Computed values

Crystal & Symmetry & Case & Functional & Result \\
\hline
Sc4Ir2PdZn & R-3m & neutral missing Zn atom (v_Zn), 32-site supercell & r2SCAN+SOC & mean density of states in a window of roughly ±0.4 eV centred on EF 0.500 states/eV per atom \\
A15 V3Co & - & - & optB86b-vdW & mean density of states in a window of roughly ±0.4 eV centred on EF 1.076 states/eV per atom \\
Ti3ZnCN & P-3m1 & - & GGA-PBEsol & mean density of states in a window of roughly ±0.4 eV centred on EF 0.480 states/eV per atom \\
FeSi2 & P4/mmm & Co-on-Si substitution (Co_Si), 1-in-16 replacement & GGA-PBEsol & mean density of states in a window of roughly ±0.4 eV centred on EF 0.449 states/eV per atom; spin polarization ratio near the Fermi energy -2.75 %; M_tot per cell 0.452 μ_B; largest on-site spin moment 0.312 μ_B \\